Computed values

PBEsol on r2SCAN+rVV10 geometries run on perovskite CdSnO3, stress-free, space group Pnma, pseudocubic axes a ≤ b ≤ c (remark: not checked against measurements) finished: average BEC of Cd along a = 2.55 e, mean Born effective charge Z*bb of Cd = 2.55 e, mean Born effective charge Z*cc of Cd = 2.49 e, average BEC of Sn along a = 4.26 e, mean Born effective charge Z*bb of Sn = 4.26 e, mean Born effective charge Z*cc of Sn = 4.25 e
PBEsol on r2SCAN+rVV10 geometries run on CdZrO3 perovskite, stress-free, space group R3c, pseudocubic axes a ≤ b ≤ c (remark: not checked against measurements) finished: average BEC of Cd along a = 2.47 e, mean Born effective charge Z*bb of Cd = 2.47 e, mean Born effective charge Z*cc of Cd = 2.47 e, average BEC of Zr along a = 5.82 e, mean Born effective charge Z*bb of Zr = 5.82 e, mean Born effective charge Z*cc of Zr = 5.82 e
PBEsol on r2SCAN+rVV10 geometries run on perovskite CdTiO3, stress-free, space group Pna21, pseudocubic axes a ≤ b ≤ c (remark: not checked against measurements) finished: average BEC of Cd along a = 2.59 e, mean Born effective charge Z*bb of Cd = 2.59 e, mean Born effective charge Z*cc of Cd = 2.63 e, average BEC of Ti along a = 6.94 e, mean Born effective charge Z*bb of Ti = 6.94 e, mean Born effective charge Z*cc of Ti = 6.62 e